Zn2CdHgTe4 [No. 8] | DFT-PBEsol | volumetric mass density 6.431 g/cc | average nearest-neighbour interatomic distance 2.670 Å | a 14.68 Å | cell parameter along the b axis 4.423 Å | unit-cell parameter c 7.701 Å | cell angle beta (conventional cell) 99.80 deg